compound	space group	theory	result
orthorhombic KMnCl₃	Pnma	r2SCAN+U	Vzz(K) 0.62 ×10²¹ V/m²; (Vxx − Vyy)/Vzz at the K site 0.98; K quadrupolar coupling magnitude 0.901 MHz; highest ν_NQR(K) 0.518 MHz; Vzz(Mn) 0.24 ×10²¹ V/m²; (Vxx − Vyy)/Vzz at the Mn site 0.56
YCu11Zn	C2/m	DFT-r2SCAN	R at λ = 450 nm 58 %; R at λ = 550 nm 61 %; R at λ = 633 nm 71 %; R at λ = 650 nm 74 %